Computed values

compound	case	functional	remark	change in energy once the other metal atoms can change sites [eV]
α-AlF₃(11-20) slab	vacancy left by removing a top Al atom (originally bonded to 5 F) and 3 F, 1.39 nm² cell	HSE06-D3(BJ)//r2SCAN+rVV10	not checked against measurements	-0.85